Simulation summary

When CH2CHCHCH2(a) → CH2CHCHCH(a) + H(a) on HfN(100)-Hf/N is calculated with RPBE//rev-vdW-DF2, the reaction barrier measured from the adsorbed reactant is 1.90 eV and the Ea,app (from the gas-phase reactant) is 0.45 eV.
We ran optB88-vdW//rev-vdW-DF2 on the reaction chd* → cyclo[CH2CHCHCHCHCH]* + H* on Rh(111) precovered with 9.9 F per nm² (1.01 nm² cell, chd: 1,3-cyclohexadiene) (remark: the same calculation in rev-vdW-DF2 missed its lab check on clean surfaces' barriers) and found that its reaction barrier measured from the adsorbed reactant is 0.12 eV.
We ran optB88-vdW//rev-vdW-DF2 on the elementary step Al(C2H5)3* → Al(C2H5)2* + C2H5* over the Al/Co termination of CoAl(110) after deposition of 14.3 Al atoms per nm² (A = 0.91 nm²) (remark: the same calculation in rev-vdW-DF2 missed its lab check on clean surfaces' barriers; an adsorbed state may be short-lived; it may split as it lands; the saddle has no imaginary mode on a rigid slab) and found that its reaction barrier measured from the adsorbed reactant is 0.01 eV.
When the reaction NiCp2* → Ni(cyclo[CCHCHCHCH])(Cp)* + H* on Ni/Si-terminated NiSi(010) (axes b < a < c) is calculated with optB88-vdW//rev-vdW-DF2 (remark: the same calculation in rev-vdW-DF2 missed its lab check), the reaction barrier measured from the adsorbed reactant is 0.87 eV and the Ea,app (from the gas-phase reactant) is -1.20 eV.
We ran r2SCAN+rVV10//rev-vdW-DF2 on HI dissociation (HI* → H* + I*) on Al/Ni-terminated NiAl(110) carrying 7.5 preadsorbed I per square nanometre (A = 0.94 nm²) (remark: the same calculation in rev-vdW-DF2 missed its lab check on clean surfaces' barriers; the barrier may be too high, as the path starts above the reactants' lowest state; the layer rearranges into a higher form than its reference, and a lower one may exist) and found that its reaction barrier measured from the adsorbed reactant is 0.67 eV and its Ea,app (from the gas-phase reactant) is 0.33 eV.
When the reaction Mo((CH3)3CN)2(N(CH3)2)2* → Mo(CH3C(CH2)(CH3)N)((CH3)3CN)(N(CH3)2)2* + H* on Si-terminated tetragonal MoSi2(112) precovered with 4.8 CH3 per nm² (1.65 nm² cell) is calculated with rev-vdW-DF2 (remark: this method missed its lab check on clean surfaces' barriers; the surface itself rearranges; the layer rearranges into a higher form than its reference, and a lower one may exist), the reaction barrier measured from the adsorbed reactant is 2.57 eV and the Ea,app (from the gas-phase reactant) is 1.99 eV.
We ran rev-vdW-DF2 on the reaction Ru(EtCp)(dmpd)* → Ru(dmpd)* + (EtCp)* on Ru(0001) precovered with 1.3 dmpd per nm² (1.59 nm² cell, dmpd: 2,4-dimethylpentadienyl) (remark: this method missed its lab check on clean surfaces' barriers; the path may rise further; a lower path may have been missed; only an estimate, as no saddle converged) and found that its reaction barrier measured from the adsorbed reactant is 2.12 eV and its Ea,app (from the gas-phase reactant) is 0.95 eV.
When the dissociation of adsorbed CH3OH into adsorbed CH2OH and H on Ir(111) with 1.9 preadsorbed Cp ligands per nm² (A = 1.61 nm²) is calculated with r2SCAN+rVV10//rev-vdW-DF2 (remark: the same calculation in rev-vdW-DF2 missed its lab check on clean surfaces' barriers; the layer has a lower arrangement that the search missed), the reaction barrier measured from the adsorbed reactant is 0.66 eV and the activation energy of the reverse reaction from the separately adsorbed products is 1.09 eV.
We ran rev-vdW-DF2 on RhCl(CO)2* ⟶ Rh(CO)2* + Cl* on a 7.6 nm⁻² I-precovered, Si-terminated RhSi(011) surface (MnP type, b < a < c) (A = 1.58 nm²) (remark: this method missed its lab check on clean surfaces' barriers; the saddle is mainly another motion than the bond's breaking) and found that its reaction barrier measured from the adsorbed reactant is 1.07 eV.
We ran r2SCAN+rVV10//rev-vdW-DF2 on SiH3Cl* → SiH3* + Cl* on CoSi2(111), Si-terminated, 0.7 iPr-DAD nm⁻² precoverage (1.49 nm² cell, iPr-dad: 1,4-diisopropyl-1,4-diazabutadiene) (remark: the same calculation in rev-vdW-DF2 missed its lab check on clean surfaces' barriers) and found that its reaction barrier measured from the adsorbed reactant is 0.88 eV, its activation energy of the reverse reaction from the separately adsorbed products is 1.92 eV and its Ea,app (from the gas-phase reactant) is 0.49 eV.
We ran r2SCAN+rVV10//rev-vdW-DF2 on the reaction Al(C2H5)3* → Al(C2H5)2* + C2H5* on Al-terminated γ-TiAl(110) precovered with 3.7 N(CH3)2 per nm² (A = 1.37 nm²) (remark: the same calculation in rev-vdW-DF2 missed its lab check on clean surfaces' barriers; it may split as it lands; the barrier may be far too high, as the path may not begin at the reactant's lowest pose; the layer rearranges into a higher form than its reference, and a lower one may exist; getting through the layer probably has a higher barrier; the slab's lower magnetic state isn't used) and found that its reaction barrier measured from the adsorbed reactant is 0.71 eV.
When the reaction Mo(CH2CHCH2)Cp(CO)2* → Mo(CH2CHCH2)(CO)2* + (Cp)* on Mo(110) precovered with 9.1 NH per nm² (A = 1.75 nm²) is calculated with rev-vdW-DF2 (remark: this method missed its lab check on clean surfaces' barriers; the layer has a lower arrangement that the search missed; the layer rearranges into a higher form than its reference, and a lower one may exist; a lower path may have been missed; DFT didn't follow the whole path), the reaction barrier measured from the adsorbed reactant is 2.87 eV and the Ea,app (from the gas-phase reactant) is -0.17 eV.